DFT-r2SCAN run on tetragonal AgCd2AlTe4 (I-4, tetragonal) finished: volume = 32.9 Å3/atom
DFT-r2SCAN run on cubic Pd8H7 (Fm-3m, cubic) finished: formation energy from the elements = -0.06 eV/atom
r2SCAN+U run on monoclinic Ti2B3O8 (C2, monoclinic) finished: shear modulus G = 132 GPa, elastic modulus (E) = 334 GPa
DFT-PBEsol run on rhombohedral La2MgSi2S2(10-17) surface (R-3m, rhombohedral) finished: work function Φ = 3.14 eV